Calculated properties

* CuGeSiO5 (space group P21/m, #11): r²SCAN+U+rVV10 theoretical difference between the minimum direct gap and the fundamental band gap of the freestanding monolayer 0.03 eV, monolayer ionization potential 7.47 eV, work function difference ΔΦ between the two faces of a free-standing layer 0.01 eV, theoretical bulk-to-monolayer band-gap widening -0.11 eV, net magnetic moment per unit area of a freestanding monolayer 0 μB per nm²
* Sr2Pb4(OH)2S5 (space group R-3m, #166): r²SCAN+rVV10 theoretical difference between the minimum direct gap and the fundamental band gap of the freestanding monolayer 0.00 eV, monolayer ionization potential 1.78 eV, work function difference ΔΦ between the two faces of a free-standing layer 0.00 eV, theoretical bulk-to-monolayer band-gap widening -0.14 eV, net magnetic moment per unit area of a freestanding monolayer 0 μB per nm²
* Tl2Ge5S6 (space group P21/c, #14): vdW-DF3-opt2 theoretical difference between the minimum direct gap and the fundamental band gap of the freestanding monolayer 0.12 eV, monolayer ionization potential 4.12 eV, work function difference ΔΦ between the two faces of a free-standing layer 0.00 eV, theoretical bulk-to-monolayer band-gap widening 0.39 eV, net magnetic moment per unit area of a freestanding monolayer 0 μB per nm²
* SrZnPbAs2 (space group R-3m, #166): rev-vdW-DF2 theoretical difference between the minimum direct gap and the fundamental band gap of the freestanding monolayer 0.00 eV, monolayer ionization potential 3.84 eV, work function difference ΔΦ between the two faces of a free-standing layer 0.00 eV, theoretical bulk-to-monolayer band-gap widening 0.48 eV, net magnetic moment per unit area of a freestanding monolayer 0 μB per nm²
* NaYP2S6 (space group C2, #5): r²SCAN+rVV10 theoretical difference between the minimum direct gap and the fundamental band gap of the freestanding monolayer 0.00 eV, monolayer ionization potential 7.13 eV, work function difference ΔΦ between the two faces of a free-standing layer 0.00 eV, theoretical bulk-to-monolayer band-gap widening 0.18 eV, net magnetic moment per unit area of a freestanding monolayer 0 μB per nm²